DFT results

According to HSE06, TiO2 in Imma has a theoretical E_g^dir of 4.73 eV, a density of 2.40 g/cm^3 and an energy above the convex hull of competing phases of 47 meV per atom. When TiO2 (anatase, I41/amd) is measured, the smallest direct gap is 3.5 eV. When TiO2 (rutile, P42/mnm) is measured, the density is 4.26 g/cm³ (white pigment).

According to r2SCANh, Cs2Li2TiS4 in C222 has a theoretical E_g^dir of 3.56 eV, a density of 3.05 g/cm^3 and an energy above the convex hull of competing phases of -24 meV per atom.

At the HSE06 level, zinc-blende CdS in F-43m shows a theoretical E_g^dir of 2.11 eV. Experiment gives CdS (F-43m) a band gap of 2.48 eV (cubic).

According to r2SCAN+U, U2MnO6 in I4/mmm has a theoretical E_g^dir of 0.36 eV.